DFT results

GGA-PBEsol run on SnHfSi2O8 [Immm, no. 71] (remark: doubtful: the cell and its end members may not have kept one structure) finished: energy of mixing ΔE_mix (reference states: SnSiO4 and HfSiO4, both in space group Cmmm) = 6.900 meV atom⁻¹